Simulation summary

Task: estimate the r2SCAN molecular dynamics result for the recoil ejection of HfS from the surface of rearranged form of bare monoclinic HfO2(001), then modified (O replaced by S: 2.8 per nm²) (kick along the outward normal to the group HfS as a whole with ligands that it shared with its neighbours, which has 4 Hf-O, 1 Hf-S and 1 S-Hf bonds to the surface and whose Hf lies 1.16 Å below the highest atom, 1.06 nm² cell at 0 K, one trajectory after a recoil of 18.43 eV).
Answer: potential energy gain after 128.03 fs 11.80 eV, potential energy gain after 161.03 fs 12.63 eV, potential energy gain after 201.88 fs 12.18 eV and potential energy gain after 247.37 fs 13.28 eV